Relaxed structures from a DFT study of F on Se's site in free-standing monolayer WSe2 (2H) under 2% biaxial tension

They can include metastable forms and reference structures, such as a clean host or a free molecule. Learned potentials proposed many of the starting structures, and made any amorphous part.

A slab (FSe71W36, charge +2, net moment 1 μB), relaxed in r2SCAN+rVV10:
108
Lattice="20.191 0 0 -10.0955 17.4859 0 0 0 19" pbc="T T F"
Se 0.001 1.944 7.796
Se 6.725 1.947 7.901
Se 13.467 1.947 7.9
Se 3.368 1.965 7.861
Se 10.096 1.951 7.909
Se 16.825 1.966 7.86
Se -1.701 4.842 7.856
Se 1.702 4.841 7.857
Se 5.053 4.862 7.905
Se 8.417 4.857 7.913
Se 11.774 4.857 7.912
Se 15.139 4.862 7.904
Se -3.373 7.762 7.901
Se 0 7.762 7.893
Se 3.373 7.762 7.901
Se 6.73 7.769 7.911
Se 10.096 7.775 7.916
Se 13.461 7.769 7.911
Se -5.051 10.686 7.91
Se -1.681 10.679 7.902
Se 1.681 10.679 7.901
Se 5.052 10.686 7.91
Se 8.418 10.681 7.913
Se 11.773 10.682 7.913
Se -6.736 13.598 7.905
Se -3.374 13.598 7.902
Se 0 13.603 7.904
Se 3.374 13.597 7.902
Se 6.737 13.598 7.904
Se 10.096 13.597 7.903
Se -8.437 16.501 7.862
Se -5.056 16.522 7.89
Se -1.682 16.516 7.904
Se 1.683 16.516 7.904
Se 5.057 16.523 7.889
Se 8.438 16.501 7.861
W 0 0.037 9.466
W 3.324 0.017 9.509
W 6.722 0.005 9.541
W 10.096 0.01 9.548
W 13.469 0.005 9.54
W 16.867 0.018 9.508
W -1.656 2.897 9.463
W 1.656 2.897 9.463
W 5.034 2.917 9.542
W 15.158 2.917 9.541
W -3.349 5.81 9.541
W 0 5.782 9.507
W 3.349 5.81 9.541
W -1.69 8.727 9.54
W 1.691 8.727 9.54
W -3.36 11.652 9.548
W 0 11.658 9.545
W 3.36 11.652 9.548
W -8.42 14.584 9.543
W -5.058 14.585 9.542
W -1.693 14.568 9.545
W 1.694 14.568 9.545
W 5.058 14.585 9.541
W 8.42 14.584 9.542
W 8.401 2.911 9.553
W 11.791 2.911 9.553
W 6.734 5.826 9.556
W 10.096 5.834 9.559
W 13.457 5.826 9.555
W -5.046 8.742 9.553
W 5.047 8.742 9.553
W 8.406 8.739 9.559
W 11.785 8.739 9.559
W 6.74 11.656 9.553
W 10.096 11.666 9.556
W 13.451 11.656 9.554
F 0.001 1.947 10.654
Se 3.3 1.949 11.153
Se 6.71 1.94 11.192
Se 10.096 1.946 11.195
Se 13.482 1.94 11.191
Se 16.892 1.949 11.152
Se -1.652 4.792 11.156
Se 1.653 4.792 11.156
Se 5.036 4.853 11.19
Se 8.413 4.852 11.201
Se 11.779 4.852 11.2
Se 15.155 4.853 11.189
Se 0 7.731 11.165
Se -3.359 7.753 11.189
Se 3.359 7.753 11.189
Se 6.723 7.768 11.202
Se 10.096 7.775 11.204
Se 13.468 7.767 11.202
Se -5.046 10.688 11.194
Se -1.677 10.673 11.188
Se 1.678 10.673 11.187
Se 5.047 10.689 11.194
Se 8.416 10.687 11.201
Se 11.776 10.687 11.201
Se -6.736 13.614 11.189
Se -3.376 13.603 11.188
Se 0.001 13.603 11.187
Se 3.377 13.603 11.188
Se 6.737 13.614 11.188
Se 10.096 13.616 11.194
Se -5.082 16.538 11.17
Se -1.689 16.516 11.186
Se 1.69 16.516 11.186
Se 5.083 16.538 11.169
Se -8.455 16.568 11.156
Se 8.455 16.568 11.155

A slab (FSe71W36, charge +1), relaxed in r2SCAN+rVV10:
108
Lattice="20.191 0 0 -10.0955 17.4859 0 0 0 19" pbc="T T F"
Se 0.001 1.942 7.791
Se 10.096 1.948 7.914
Se 13.462 1.95 7.903
Se 3.368 1.968 7.859
Se 6.73 1.95 7.904
Se 16.824 1.967 7.857
Se -1.705 4.847 7.857
Se 1.705 4.845 7.858
Se 5.056 4.861 7.906
Se 8.416 4.86 7.919
Se 11.776 4.86 7.919
Se 15.136 4.861 7.906
Se -3.371 7.766 7.903
Se 0 7.763 7.891
Se 3.372 7.766 7.904
Se 6.735 7.771 7.919
Se 10.096 7.771 7.925
Se 13.456 7.771 7.919
Se -5.052 10.682 7.914
Se -1.685 10.682 7.903
Se 1.686 10.682 7.904
Se 5.053 10.682 7.914
Se 8.415 10.681 7.919
Se 11.776 10.682 7.919
Se -6.737 13.596 7.903
Se -3.369 13.599 7.904
Se 0 13.599 7.905
Se 3.37 13.599 7.904
Se 6.738 13.596 7.904
Se 10.096 13.59 7.906
Se -8.432 16.5 7.858
Se -5.054 16.518 7.89
Se -1.684 16.517 7.903
Se 1.684 16.517 7.904
Se 5.055 16.517 7.891
Se 8.435 16.499 7.858
W 0.001 0.033 9.458
W 3.329 0.021 9.504
W 6.72 0.006 9.539
W 10.096 0.001 9.548
W 13.471 0.006 9.539
W 16.864 0.021 9.504
W -1.653 2.897 9.457
W 1.653 2.897 9.459
W 5.032 2.914 9.54
W 15.16 2.913 9.54
W -3.356 5.814 9.54
W 0 5.784 9.504
W 3.356 5.814 9.54
W -1.683 8.73 9.539
W 1.683 8.73 9.54
W -3.366 11.655 9.548
W 0 11.652 9.544
W 3.367 11.656 9.549
W -8.42 14.586 9.54
W -5.058 14.577 9.539
W -1.686 14.573 9.544
W 1.687 14.573 9.544
W 5.059 14.576 9.54
W 8.421 14.586 9.54
W 8.408 2.916 9.556
W 11.784 2.915 9.555
W 6.73 5.827 9.56
W 10.096 5.827 9.566
W 13.462 5.828 9.559
W 5.047 8.737 9.556
W 8.413 8.743 9.566
W 11.779 8.743 9.566
W 15.145 8.737 9.556
W -6.734 11.661 9.556
W 6.735 11.66 9.556
W 10.095 11.658 9.56
F 0.001 1.941 10.647
Se 16.895 1.95 11.148
Se 3.297 1.95 11.148
Se -1.655 4.794 11.148
Se 1.654 4.793 11.149
Se -8.452 16.57 11.148
Se 8.455 16.57 11.149
Se 6.712 1.94 11.187
Se 10.096 1.94 11.194
Se 13.48 1.941 11.187
Se 5.035 4.849 11.19
Se 15.157 4.849 11.189
Se 8.409 4.853 11.205
Se 11.783 4.852 11.204
Se 0 7.73 11.164
Se -3.354 7.755 11.187
Se 3.355 7.756 11.188
Se 6.725 7.769 11.205
Se 10.096 7.771 11.209
Se 13.466 7.769 11.205
Se -5.045 10.686 11.194
Se -1.68 10.675 11.185
Se 1.681 10.675 11.185
Se 5.046 10.687 11.195
Se 8.412 10.691 11.205
Se 11.78 10.691 11.204
Se -6.738 13.617 11.188
Se -3.372 13.606 11.185
Se 0 13.599 11.184
Se 3.373 13.606 11.185
Se 6.739 13.617 11.187
Se 10.096 13.615 11.19
Se -5.082 16.534 11.164
Se -1.692 16.517 11.185
Se 1.692 16.517 11.185
Se 5.084 16.534 11.164

A slab (FSe71W36, net moment 1 μB), relaxed in r2SCAN+rVV10:
108
Lattice="20.191 0 0 -10.0955 17.4859 0 0 0 19" pbc="T T F"
Se -8.356 16.462 7.792
Se 8.356 16.462 7.791
Se 0.001 1.908 7.877
Se 10.096 1.949 7.929
Se 3.336 1.981 7.899
Se 6.717 1.953 7.923
Se 13.475 1.953 7.923
Se 16.856 1.981 7.899
Se -1.695 4.851 7.881
Se 1.696 4.851 7.881
Se 5.048 4.854 7.919
Se 8.412 4.852 7.925
Se 11.78 4.852 7.925
Se 15.144 4.854 7.919
Se -3.366 7.769 7.9
Se 0 7.776 7.89
Se 3.367 7.77 7.9
Se 6.73 7.761 7.912
Se 10.096 7.759 7.915
Se 13.462 7.761 7.912
Se -5.042 10.678 7.9
Se -1.682 10.69 7.898
Se 1.682 10.69 7.898
Se 5.043 10.678 7.9
Se 8.409 10.669 7.895
Se 11.783 10.669 7.895
Se -6.713 13.578 7.877
Se -3.36 13.604 7.899
Se 0 13.608 7.906
Se 3.361 13.604 7.899
Se 6.713 13.578 7.877
Se 10.096 13.577 7.87
Se -5.045 16.526 7.898
Se -1.682 16.525 7.914
Se 1.683 16.525 7.914
Se 5.045 16.526 7.898
W 10.095 17.355 9.357
W 3.331 0.012 9.512
W 16.86 0.011 9.512
W -1.63 2.937 9.521
W 1.632 2.938 9.521
W -3.356 5.831 9.547
W 0 5.818 9.52
W 3.357 5.831 9.547
W -5.044 8.739 9.547
W -1.682 8.743 9.537
W 1.683 8.743 9.537
W 5.045 8.739 9.547
W 10.096 11.647 9.526
W -6.729 11.653 9.535
W -3.364 11.659 9.541
W 0 11.659 9.542
W 3.364 11.659 9.541
W 6.73 11.652 9.535
W -8.401 14.567 9.495
W -5.054 14.57 9.531
W -1.685 14.576 9.548
W 1.686 14.576 9.548
W 5.055 14.57 9.531
W 8.401 14.566 9.495
W 6.723 0.005 9.553
W 10.096 0.001 9.562
W 13.469 0.005 9.553
W 5.018 2.914 9.562
W 8.404 2.915 9.568
W 11.788 2.915 9.568
W 15.174 2.914 9.562
W 6.727 5.826 9.562
W 10.096 5.824 9.565
W 13.465 5.826 9.562
W 8.411 8.738 9.55
W 11.781 8.738 9.55
F 0.001 2.353 10.796
Se 10.096 13.61 11.14
Se -8.466 16.543 11.117
Se 8.465 16.542 11.118
Se 3.281 1.938 11.173
Se 6.706 1.941 11.203
Se 10.096 1.942 11.206
Se 13.486 1.941 11.203
Se 16.911 1.938 11.173
Se -1.664 4.853 11.177
Se 1.666 4.854 11.177
Se 5.032 4.858 11.199
Se 8.408 4.857 11.209
Se 11.784 4.857 11.208
Se 15.16 4.857 11.199
Se -3.357 7.775 11.187
Se 0 7.762 11.171
Se 3.358 7.775 11.187
Se 6.726 7.775 11.196
Se 10.096 7.775 11.197
Se 13.466 7.775 11.196
Se -5.047 10.689 11.183
Se -1.682 10.686 11.182
Se 1.682 10.686 11.182
Se 5.048 10.689 11.183
Se 8.415 10.691 11.181
Se 11.776 10.691 11.18
Se -6.743 13.607 11.167
Se -3.375 13.605 11.182
Se 0 13.601 11.187
Se 3.376 13.605 11.182
Se 6.744 13.607 11.167
Se -5.084 16.522 11.166
Se -1.692 16.514 11.197
Se 1.692 16.514 11.197
Se 5.084 16.522 11.166

A slab (FSe71W36, net moment 1 μB), relaxed in r2SCAN+rVV10:
108
Lattice="20.191 0 0 -10.0955 17.4859 0 0 0 19" pbc="T T F"
Se 16.75 1.921 7.792
Se -1.701 4.934 7.792
Se 6.728 1.946 7.9
Se 10.085 1.943 7.9
Se 13.431 1.94 7.877
Se -0.032 1.961 7.875
Se 3.364 1.958 7.881
Se 1.7 4.813 7.898
Se 5.043 4.859 7.918
Se 8.402 4.862 7.912
Se 11.76 4.862 7.895
Se 15.122 4.869 7.87
Se -3.378 7.798 7.877
Se 0.009 7.769 7.898
Se 3.365 7.755 7.923
Se 6.724 7.773 7.924
Se 10.083 7.778 7.915
Se 13.447 7.784 7.895
Se -5.054 10.695 7.9
Se -1.679 10.689 7.899
Se 1.69 10.681 7.914
Se 5.051 10.683 7.928
Se 8.408 10.69 7.924
Se 11.768 10.692 7.912
Se -6.735 13.6 7.9
Se -3.364 13.6 7.898
Se 0.005 13.597 7.906
Se 3.372 13.596 7.914
Se 6.744 13.607 7.923
Se 10.091 13.602 7.918
Se -8.426 16.507 7.881
Se -5.046 16.513 7.89
Se -1.681 16.513 7.898
Se 1.682 16.509 7.899
Se 5.054 16.507 7.898
Se 8.458 16.521 7.898
W 18.394 2.981 9.357
W 0.043 0.033 9.519
W 3.354 0.006 9.52
W 6.729 0.001 9.537
W 10.095 -0.001 9.541
W 13.461 0.008 9.531
W 16.851 0.024 9.511
W 1.674 2.859 9.521
W 5.044 2.906 9.547
W 8.406 2.914 9.547
W 11.772 2.916 9.535
W 15.131 2.907 9.495
W -3.365 5.842 9.495
W -0.008 5.795 9.511
W 13.45 5.834 9.526
W -1.689 8.739 9.531
W 15.138 8.747 9.535
W -6.734 11.662 9.547
W -3.365 11.658 9.541
W 0.001 11.653 9.548
W -8.408 14.579 9.547
W -5.05 14.572 9.537
W -1.683 14.571 9.542
W 1.686 14.572 9.548
W 3.348 5.803 9.562
W 6.725 5.827 9.562
W 10.089 5.829 9.55
W 1.681 8.734 9.553
W 5.042 8.735 9.568
W 8.407 8.746 9.565
W 11.774 8.748 9.55
W 3.365 11.657 9.562
W 6.734 11.666 9.568
W 10.094 11.663 9.562
W 5.054 14.577 9.553
W 8.426 14.598 9.562
F 0.351 1.738 10.794
Se 16.876 1.975 11.117
Se -1.686 4.798 11.117
Se 15.15 4.853 11.141
Se 3.351 1.931 11.177
Se 6.727 1.935 11.187
Se 10.097 1.942 11.183
Se 13.471 1.951 11.167
Se 1.634 4.787 11.173
Se 5.038 4.843 11.199
Se 8.412 4.852 11.197
Se 11.782 4.857 11.181
Se -0.013 7.737 11.166
Se -3.368 7.757 11.167
Se 3.349 7.752 11.202
Se 6.726 7.768 11.208
Se 10.096 7.77 11.197
Se 13.462 7.768 11.181
Se -5.047 10.685 11.183
Se -1.685 10.675 11.182
Se 1.676 10.679 11.197
Se 5.045 10.687 11.206
Se 8.414 10.691 11.208
Se 11.781 10.689 11.196
Se -6.726 13.606 11.187
Se -3.367 13.601 11.182
Se -0.001 13.6 11.187
Se 3.368 13.609 11.197
Se 6.739 13.623 11.202
Se 10.103 13.615 11.199
Se -8.41 16.533 11.177
Se -5.059 16.52 11.17
Se -1.685 16.514 11.182
Se 1.69 16.521 11.182
Se 5.071 16.542 11.166
Se 8.45 16.591 11.173

A slab (FSe71W36, charge -1), relaxed in r2SCAN+rVV10:
108
Lattice="20.191 0 0 -10.0955 17.4859 0 0 0 19" pbc="T T F"
Se -8.365 16.466 7.793
Se 8.352 16.451 7.78
Se 0.008 1.926 7.868
Se 10.097 1.95 7.942
Se 3.321 1.985 7.926
Se 6.708 1.955 7.941
Se 13.489 1.955 7.941
Se 16.879 1.979 7.928
Se -1.685 4.84 7.913
Se 8.411 4.85 7.941
Se 11.786 4.849 7.942
Se 15.155 4.849 7.935
Se 1.692 4.851 7.907
Se 5.044 4.851 7.933
Se -3.363 7.771 7.913
Se 0 7.777 7.902
Se 3.365 7.773 7.91
Se 6.729 7.758 7.924
Se 10.099 7.755 7.927
Se 13.468 7.756 7.927
Se -5.042 10.678 7.908
Se -1.682 10.691 7.907
Se 1.679 10.69 7.905
Se 5.042 10.677 7.905
Se 8.409 10.665 7.9
Se 11.786 10.665 7.902
Se -6.713 13.579 7.877
Se -3.36 13.604 7.904
Se -0.003 13.61 7.911
Se 3.354 13.601 7.9
Se 6.71 13.573 7.874
Se 10.096 13.572 7.864
Se -5.044 16.524 7.896
Se -1.685 16.528 7.924
Se 1.68 16.527 7.922
Se 5.034 16.518 7.889
W 10.072 17.391 9.319
W 0.004 5.833 9.542
W -1.68 8.748 9.549
W 1.681 8.748 9.548
W 10.096 11.646 9.526
W -6.729 11.656 9.54
W -3.365 11.662 9.548
W -0.001 11.663 9.549
W 3.363 11.66 9.545
W 6.728 11.652 9.537
W -8.404 14.568 9.487
W -5.054 14.572 9.532
W 5.048 14.568 9.527
W 8.4 14.564 9.485
W -6.763 17.479 9.509
W 6.759 17.46 9.499
W 6.716 0 9.562
W 10.094 0.001 9.572
W -1.583 2.92 9.56
W 1.605 2.943 9.56
W 5.009 2.92 9.581
W 8.404 2.912 9.582
W 11.793 2.91 9.582
W 15.189 2.915 9.581
W -3.358 5.839 9.563
W 3.364 5.841 9.561
W 6.723 5.824 9.576
W 10.098 5.822 9.578
W 13.475 5.821 9.578
W -5.04 8.744 9.559
W 5.044 8.744 9.555
W 8.412 8.737 9.559
W 11.783 8.736 9.56
W -1.686 14.577 9.554
W 1.683 14.575 9.552
W 3.377 17.483 9.559
F 0.027 2.501 10.934
Se 10.094 13.616 11.133
Se -8.503 16.569 11.095
Se 8.481 16.556 11.103
Se 3.271 1.919 11.187
Se 6.7 1.937 11.213
Se 10.098 1.939 11.218
Se 13.497 1.934 11.211
Se 16.931 1.903 11.181
Se -1.665 4.861 11.192
Se 1.676 4.876 11.195
Se 5.029 4.86 11.217
Se 8.408 4.855 11.22
Se 11.788 4.854 11.22
Se 15.17 4.855 11.219
Se -3.355 7.783 11.201
Se 0.001 7.774 11.188
Se 3.359 7.785 11.198
Se 6.726 7.777 11.204
Se 10.097 7.775 11.207
Se 13.469 7.775 11.206
Se -5.049 10.695 11.19
Se -1.682 10.693 11.19
Se 1.682 10.692 11.188
Se 5.049 10.694 11.187
Se 8.416 10.694 11.183
Se 11.776 10.694 11.184
Se -6.75 13.617 11.167
Se -3.379 13.608 11.186
Se -0.001 13.604 11.193
Se 3.376 13.605 11.183
Se 6.744 13.612 11.163
Se -5.091 16.517 11.171
Se -1.695 16.513 11.204
Se 1.693 16.512 11.202
Se 5.086 16.511 11.167

A slab (FSe71W36, charge -1, net moment 2 μB), relaxed in r2SCAN+rVV10:
108
Lattice="20.191 0 0 -10.0955 17.4859 0 0 0 19" pbc="T T F"
Se -8.348 16.457 7.79
Se 8.349 16.457 7.79
Se 0.001 1.893 7.896
Se 10.096 1.947 7.934
Se 3.339 1.979 7.904
Se 6.719 1.952 7.929
Se 13.474 1.952 7.929
Se 16.853 1.978 7.904
Se -1.694 4.856 7.887
Se 1.695 4.857 7.887
Se 5.049 4.854 7.925
Se 8.413 4.852 7.932
Se 11.779 4.852 7.932
Se 15.143 4.854 7.925
Se -3.366 7.769 7.909
Se 0 7.777 7.896
Se 3.367 7.77 7.909
Se 6.73 7.762 7.919
Se 10.096 7.759 7.922
Se 13.462 7.761 7.919
Se -5.042 10.677 7.907
Se -1.681 10.691 7.905
Se 1.682 10.691 7.904
Se 5.043 10.677 7.906
Se 8.41 10.669 7.901
Se 11.782 10.669 7.901
Se -6.71 13.576 7.882
Se -3.359 13.603 7.904
Se 0 13.607 7.912
Se 3.359 13.603 7.904
Se 6.71 13.576 7.882
Se 10.096 13.578 7.877
Se -5.042 16.524 7.904
Se -1.681 16.523 7.92
Se 1.681 16.523 7.92
Se 5.043 16.524 7.904
W 10.095 17.317 9.362
W 3.331 0.005 9.514
W 16.86 0.005 9.514
W -1.638 2.943 9.521
W 1.64 2.944 9.521
W 0.001 5.822 9.525
W -1.68 8.746 9.542
W 1.681 8.746 9.541
W 10.096 11.647 9.529
W -6.729 11.651 9.539
W -3.363 11.66 9.545
W 0 11.66 9.546
W 3.364 11.66 9.545
W 6.73 11.651 9.539
W -8.396 14.57 9.497
W -5.051 14.569 9.534
W 5.052 14.569 9.534
W 8.396 14.569 9.497
W 6.725 0.003 9.556
W 10.096 0.001 9.566
W 13.467 0.003 9.557
W 5.021 2.914 9.565
W 8.406 2.913 9.573
W 11.786 2.913 9.573
W 15.171 2.914 9.565
W -3.356 5.828 9.553
W 3.358 5.829 9.552
W 6.727 5.825 9.566
W 10.096 5.824 9.57
W 13.465 5.825 9.567
W -5.045 8.741 9.552
W 5.046 8.741 9.552
W 8.413 8.739 9.555
W 11.78 8.739 9.555
W -1.684 14.575 9.552
W 1.685 14.575 9.552
F 0.001 2.344 10.78
Se 10.096 13.612 11.138
Se -8.459 16.537 11.125
Se 8.459 16.537 11.125
Se 3.283 1.937 11.17
Se 6.706 1.94 11.203
Se 10.096 1.94 11.209
Se 13.486 1.94 11.204
Se 16.91 1.937 11.17
Se -1.664 4.855 11.179
Se 1.666 4.856 11.179
Se 5.032 4.856 11.2
Se 8.409 4.856 11.21
Se 11.783 4.856 11.21
Se 15.16 4.855 11.201
Se -3.357 7.775 11.188
Se 0.001 7.763 11.173
Se 3.358 7.775 11.187
Se 6.727 7.775 11.198
Se 10.096 7.774 11.2
Se 13.465 7.775 11.198
Se -5.047 10.689 11.185
Se -1.682 10.687 11.184
Se 1.682 10.687 11.184
Se 5.048 10.689 11.185
Se 8.416 10.692 11.182
Se 11.776 10.692 11.182
Se -6.741 13.606 11.168
Se -3.374 13.604 11.184
Se 0 13.6 11.189
Se 3.375 13.604 11.184
Se 6.742 13.606 11.167
Se -5.082 16.52 11.166
Se -1.691 16.513 11.199
Se 1.691 16.513 11.199
Se 5.082 16.52 11.166

A slab (FSe71W36, charge -1), relaxed in HSE06:
108
Lattice="20.1177 0 0 -10.0589 17.4225 0 0 0 19" pbc="T T F"
Se -8.327 16.406 7.798
Se 8.315 16.391 7.785
Se 0.007 1.923 7.878
Se 6.684 1.948 7.945
Se 10.061 1.943 7.944
Se 13.439 1.948 7.944
Se 3.307 1.98 7.934
Se 16.82 1.975 7.936
Se -1.679 4.823 7.921
Se 1.685 4.832 7.916
Se 5.025 4.834 7.937
Se 8.381 4.833 7.942
Se 11.743 4.832 7.943
Se 15.1 4.831 7.939
Se -3.351 7.742 7.917
Se 0 7.749 7.907
Se 3.353 7.745 7.914
Se 6.704 7.73 7.926
Se 10.061 7.728 7.927
Se 13.418 7.729 7.928
Se -5.024 10.64 7.91
Se 5.023 10.639 7.907
Se 8.378 10.627 7.902
Se 11.743 10.627 7.904
Se -1.676 10.652 7.91
Se 1.673 10.651 7.908
Se -6.688 13.53 7.879
Se 6.684 13.524 7.876
Se 10.059 13.523 7.867
Se -3.347 13.555 7.907
Se -0.003 13.56 7.914
Se 3.342 13.552 7.903
Se -5.024 16.465 7.901
Se -1.679 16.468 7.927
Se 1.674 16.467 7.925
Se 5.015 16.458 7.893
W 10.036 17.325 9.317
W 0.003 5.815 9.546
W -1.674 8.717 9.55
W 1.675 8.718 9.548
W -6.704 11.614 9.538
W -3.353 11.619 9.547
W -0.001 11.621 9.548
W 3.351 11.618 9.544
W 6.703 11.61 9.536
W 10.059 11.604 9.525
W -8.373 14.512 9.487
W -5.035 14.519 9.532
W 5.029 14.515 9.527
W 8.368 14.508 9.485
W -6.734 17.418 9.512
W 6.73 17.398 9.502
W 6.694 0.001 9.562
W 10.058 0.001 9.57
W 13.422 -0.002 9.559
W -1.58 2.918 9.568
W 1.6 2.934 9.567
W 4.994 2.909 9.582
W 8.374 2.902 9.581
W 11.749 2.9 9.58
W 15.13 2.905 9.582
W -3.347 5.817 9.564
W 3.352 5.821 9.562
W 6.7 5.804 9.574
W 10.061 5.802 9.576
W 13.424 5.801 9.576
W -5.024 8.712 9.557
W 5.026 8.712 9.554
W 8.382 8.705 9.556
W 11.74 8.705 9.557
W -1.68 14.524 9.554
W 1.676 14.522 9.552
F 0.022 2.505 10.938
Se 10.058 13.565 11.129
Se -8.471 16.503 11.091
Se 8.45 16.491 11.099
Se 3.265 1.911 11.185
Se 6.679 1.931 11.209
Se 10.061 1.932 11.213
Se 13.445 1.927 11.208
Se 16.863 1.895 11.179
Se 5.013 4.844 11.213
Se 8.378 4.839 11.215
Se 11.744 4.837 11.215
Se 15.111 4.839 11.215
Se -1.663 4.852 11.195
Se 1.672 4.864 11.196
Se 0.001 7.749 11.186
Se 6.702 7.75 11.199
Se 10.06 7.748 11.2
Se 13.419 7.748 11.201
Se -3.345 7.756 11.197
Se 3.348 7.758 11.194
Se -5.031 10.657 11.185
Se -1.677 10.655 11.186
Se 1.676 10.654 11.184
Se 5.031 10.656 11.183
Se 8.385 10.655 11.177
Se 11.733 10.656 11.178
Se -6.725 13.567 11.163
Se -3.366 13.558 11.182
Se -0.001 13.554 11.189
Se 3.363 13.555 11.179
Se 6.719 13.562 11.159
Se -5.07 16.456 11.169
Se -1.687 16.453 11.2
Se 1.686 16.452 11.198
Se 5.065 16.45 11.164

A slab (FSe71W36, charge -2, net moment 1 μB), relaxed in r2SCAN+rVV10:
108
Lattice="20.191 0 0 -10.0955 17.4859 0 0 0 19" pbc="T T F"
Se 0.001 1.887 7.704
Se 10.096 13.581 7.936
Se -8.379 16.479 7.863
Se 8.378 16.477 7.861
Se 6.714 1.95 8.003
Se 10.096 1.942 8.011
Se 13.478 1.949 8.003
Se 3.277 2.016 8.036
Se 16.915 2.016 8.037
Se -1.691 4.784 8.03
Se 1.693 4.786 8.029
Se 8.415 4.844 8.017
Se 11.777 4.844 8.017
Se 15.136 4.85 8.002
Se 5.057 4.85 8.001
Se 0 7.747 7.981
Se -3.36 7.764 7.982
Se 3.361 7.765 7.982
Se 6.728 7.761 8.004
Se 10.096 7.759 8.002
Se 13.464 7.76 8.005
Se -5.043 10.68 7.984
Se -1.68 10.681 7.987
Se 1.68 10.681 7.987
Se 5.043 10.68 7.983
Se 8.409 10.673 7.979
Se 11.783 10.673 7.979
Se -6.717 13.589 7.955
Se -3.361 13.605 7.979
Se 0 13.606 7.986
Se 3.361 13.605 7.979
Se 6.718 13.589 7.955
Se -5.049 16.534 7.965
Se -1.685 16.524 8
Se 1.686 16.524 8
Se 5.048 16.533 7.964
W -0.003 0.02 9.385
W 6.712 0.006 9.633
W 10.096 0 9.644
W 13.479 0.006 9.633
W -1.37 2.796 9.627
W 1.372 2.801 9.626
W 0.001 5.813 9.625
W 3.402 5.841 9.634
W 6.728 5.819 9.649
W 13.465 5.819 9.65
W 16.792 5.84 9.635
W -5.033 8.744 9.632
W -1.678 8.732 9.625
W 1.679 8.732 9.625
W 5.034 8.744 9.631
W 8.414 8.744 9.634
W 11.778 8.744 9.634
W -6.729 11.663 9.614
W -3.367 11.662 9.622
W 0 11.662 9.624
W 3.367 11.662 9.621
W 6.73 11.663 9.614
W 10.096 11.658 9.604
W -5.055 14.583 9.605
W -1.684 14.572 9.628
W 1.684 14.572 9.628
W 5.055 14.583 9.605
W 8.419 14.575 9.562
W 11.772 14.576 9.562
W -6.773 17.48 9.573
W 6.774 17.478 9.572
W 5.053 2.933 9.652
W 8.406 2.897 9.655
W 11.786 2.896 9.655
W 15.139 2.932 9.653
W 10.096 5.825 9.652
Se 3.226 1.946 11.221
Se 16.967 1.944 11.222
Se -1.679 4.816 11.244
Se 1.682 4.819 11.244
Se -6.752 13.628 11.236
Se 6.752 13.628 11.236
Se 10.096 13.623 11.217
Se -5.101 16.53 11.243
Se 5.102 16.53 11.242
Se -8.502 16.586 11.163
Se 8.5 16.584 11.164
Se 6.707 1.93 11.296
Se 10.096 1.932 11.294
Se 13.485 1.929 11.296
F 0.005 2.486 11.287
Se 8.412 4.848 11.29
Se 11.78 4.848 11.29
Se 5.043 4.856 11.295
Se 15.15 4.856 11.295
Se 0.001 7.749 11.267
Se -3.354 7.773 11.279
Se 3.355 7.774 11.279
Se 6.725 7.778 11.274
Se 10.096 7.778 11.28
Se 13.467 7.778 11.275
Se -5.05 10.696 11.263
Se -1.682 10.684 11.26
Se 1.683 10.684 11.259
Se 5.051 10.696 11.262
Se 8.415 10.701 11.257
Se 11.777 10.701 11.257
Se -3.381 13.61 11.257
Se 0 13.601 11.268
Se 3.381 13.61 11.257
Se -1.697 16.511 11.273
Se 1.698 16.511 11.272
